Calculated properties

| Compound | Symmetry | Case | Functional | Remark | Bond length d of the most stretched Co–Co pair at a tensile strain of 12.5% [Å] | Bond length d of the most stretched Co–Co pair at a tensile strain of 15% [Å] | Bond length d of the most stretched Co–Co pair at a tensile strain of 17.5% [Å] | Bond length d of the most stretched Co–Co pair at a tensile strain of 20% [Å] | Bond length d of the most stretched Co–Co pair at a tensile strain of 22.5% [Å] | Bond length d of the most stretched Co–Co pair at a tensile strain of 25% [Å] |
|---|---|---|---|---|---|---|---|---|---|---|
| Co | No. 194 | under a constant hydrostatic tension of 2 GPa, in tension along [0001], other stresses relaxed, stress and strain counted from the hydrostatic state | PBEsol | past the first instability in PBEsol | 2.638 | 2.679 | 2.720 | 2.761 | 2.803 | 2.844 |